First-principles data

Q: What does r²SCAN+rVV10 give for the reaction S-H* + WF6 → S-WF5* + HF (first ligand exchange) on zinc-blende ZnS(110), with one H2S for each top Zn, a third of them split into SH and H (1.22 nm² cell) (remark: the reference surface relaxed to a lower form)?
A: The ZPE(TS) − ZPE(adsorbed state) is -0.07 eV, the ΔZPE of the transition state relative to the separated reactants is -0.02 eV, the zero-point vibrational energy (ZPVE) correction to the adsorption energy of the reactant before it reacts is 0.05 eV and the ZPE correction to the reaction energy, separated reactants → separated products is -0.02 eV.

Q: What does r²SCAN+rVV10 give for the reaction In(CH3)2* → InCH3* + CH3* (decomposition of an adsorbed fragment; the group's CH3 moves to a surface In atom that is bonded to its site, and its In atom bonds to a surface In atom that is bonded to its site) at two bonded surface atoms (In-CH3 and P-In(CH3)2) on otherwise bare InP(110) (cell cross-section 1.47 nm² parallel to the surface) (remark: the surface rearranged as it relaxed)?
A: The ΔE_ZPE for the forward barrier, measured from the beginning of the path is -0.03 eV and the zero-point vibrational contribution to the energy of reaction is 0.01 eV.

Q: What does r²SCAN+rVV10 give for the reaction N-H* + BEt3 → N-BEt2* + C2H6 (first ligand exchange) on β-phase Si₃N₄(0001) at coverages of 6.0 NH₂ nm⁻² and 6.0 NH nm⁻² (calculated in a cell of 1.50 square nanometers)?
A: The ZPE contribution to Ea (from the adsorbed state) is -0.15 eV, the zero-point energy of the transition state relative to that of the isolated reactants is -0.05 eV, the ΔZPE of adsorption prior to reaction is 0.10 eV and the ZPE correction to the reaction energy from separated reactants to separated products is 0.03 eV.

Task: estimate the r²SCAN+rVV10 result for the reaction Ge-O-H* + LaCp3 → Ge-O-La(C5H5)2* + CpH (next cycle's ligand exchange; following O-H* + GeCl4 → O-GeCl3* + HCl and then O-GeCl3* + H2O → O-GeCl2(OH)* + HCl and then O-GeCl2(OH)* + H2O → O-GeCl(OH)2* + HCl and then O-GeCl(OH)2* + H2O → O-Ge(OH)3* + HCl; the grafted Ge is bonded to one O of the surface) on α-cristobalite SiO₂(101) slab with 4.9 single Si–OH groups per square nanometer of surface (calculated in a cell of 1.63 square nanometers).
Answer: ZPE contribution to Ea (from the adsorbed state) -0.15 eV, zero-point energy of the transition state relative to that of the isolated reactants -0.14 eV, ΔZPE of adsorption prior to reaction 0.01 eV and ZPE correction to the reaction energy from separated reactants to separated products -0.03 eV

Task: estimate the r²SCAN+rVV10 result for the etch step (*Si)(*SiH)2Si• + SF4(g) → (*Si)(*SiH)2SiF + SF3(g) (the dangling bond taking F from SF4) on Si(110) with a monolayer of H (one on each outermost Si atom) (computational cell spanning 1.25 nm² in the surface plane).
Answer: zero-point vibrational energy (ZPVE) correction to the barrier height from the adsorbed state -0.04 eV, ZPE(TS) − ZPE(separated reactants) -0.03 eV and zero-point vibrational energy (ZPVE) correction to the pre-reaction adsorption energy 0.01 eV

Task: estimate the r²SCAN+rVV10 result for the reaction N-H* + TiF4 → N-TiF3* + HF (first ligand exchange) on TiN(111) surface with every next-layer N site occupied by NH (cell cross-section 0.93 nm² parallel to the surface) (remark: the saddle covers only a later part of the step).
Answer: ΔE_ZPE for the forward barrier, measured from the beginning of the path -0.05 eV and ΔZPE of the transition state relative to the separated reactants 0.01 eV

Q: What does r²SCAN+rVV10 give for the reaction O-H* + MgCp2 → O-Mg(C5H5)* + CpH (first ligand exchange) on hydroxylated α-Al₂O₃(0001), with 5.1 terminal OH and 5.1 bridging OH per nm² (calculated in a cell of 1.37 square nanometers) (remark: other bonds change too)?
A: The ZPE contribution to Ea (from the adsorbed state) is -0.13 eV, the zero-point energy of the transition state relative to that of the isolated reactants is -0.16 eV and the ZPE correction to the reaction energy from separated reactants to separated products is -0.07 eV.

Task: estimate the r²SCAN+rVV10 result for the etch step *TiCl2 + *Cl → TiCl3(g) (the Ti is an adatom, and takes Cl from the terrace) on Ti(0001) bearing 3.4 terrace Cl per nm² (simulation cell with a 1.19 nm² cross-section parallel to the surface) (remark: r2SCAN+rVV10's magnetism here may be an artefact).
Answer: zero-point correction to the activation barrier (from an intermediate) -0.02 eV

Q: What does r²SCAN+rVV10 give for the reaction CCl4(g) → CCl3* + Cl* (dissociative adsorption; CCl3 goes to the As atom and Cl to the Ga atom) at two bonded surface atoms (bare Ga and bare As) on clean cation-polar (A) GaAs(111)-2×2 surface (cell cross-section 1.66 nm² parallel to the surface)?
A: The ZPE(TS) − ZPE(adsorbed state) is -0.03 eV, the ΔZPE of the transition state relative to the separated reactants is -0.02 eV, the zero-point vibrational energy (ZPVE) correction to the adsorption energy of the reactant before it reacts is 0.01 eV and the zero-point energy correction to the reaction energy from the separated reactants to the product is 0.00 eV.

Q: What does r²SCAN+rVV10 give for the reaction Ru(EtCp)2 → Ru(EtCp)* + EtCp* (dissociative adsorption) on Ir(111)-(2×2)-O, 0.25 ML in fcc hollows (cell cross-section 1.02 nm² parallel to the surface) (remark: the saddle covers only part of the step)?
A: The ZPE(TS) − ZPE(adsorbed state) is -0.01 eV and the ΔZPE of the transition state relative to the separated reactants is -0.10 eV.

Q: What does r²SCAN+rVV10 give for the ligand transfer F* + SOCl2 → Cl* + SOFCl, which hands Cl to a top Hf atom (originally bonded to 6 F) on amorphous HfF₄ model (simulation cell with a 1.39 nm² cross-section parallel to the surface) (remark: one site of one small amorphous model)?
A: The ΔE_ZPE for the barrier measured from the adsorbed state is -0.01 eV, the zero-point correction to the apparent activation barrier, measured from the separated reactants is 0.02 eV, the ΔZPE_ads (before reaction) is 0.04 eV and the ZPE correction to the reaction energy (separated reactants → separated products) is 0.01 eV.

Q: What does r²SCAN+rVV10 give for the reaction Ta(NMe2)5 → Ta(NMe2)4* + NMe2* (dissociative adsorption) on clean wurtzite ZnO(101̄0) surface (cell cross-section 1.34 nm² parallel to the surface) (remark: crowded by its periodic images)?
A: The ZPE(TS) − ZPE(adsorbed state) is -0.01 eV and the ΔZPE of the transition state relative to the separated reactants is -0.04 eV.

Task: estimate the r²SCAN+rVV10 result for the reaction Ga(CH3)3(g) → Ga(CH3)2* + CH3* (dissociative adsorption; Ga(CH3)2 goes to the Sb atom and CH3 to the In atom) at two bonded surface atoms (bare In and bare Sb) on clean InSb(110) (1.80 nm² cell).
Answer: ZPE(TS) − ZPE(adsorbed state) 0.01 eV, ΔZPE of the transition state relative to the separated reactants 0.04 eV, zero-point vibrational energy (ZPVE) correction to the adsorption energy of the reactant before it reacts 0.04 eV and zero-point energy correction to the reaction energy from the separated reactants to the product 0.03 eV

Q: What does r²SCAN+rVV10 give for the reaction W(CO)6 → W(CO)5* + CO* (dissociative adsorption) on clean Al(111) (cell cross-section 1.10 nm² parallel to the surface)?
A: The ZPE(TS) − ZPE(adsorbed state) is -0.04 eV, the ΔZPE of the transition state relative to the separated reactants is -0.03 eV, the zero-point vibrational energy (ZPVE) correction to the adsorption energy of the reactant before it reacts is 0.00 eV and the zero-point energy correction to the reaction energy from the separated reactants to the product is -0.03 eV.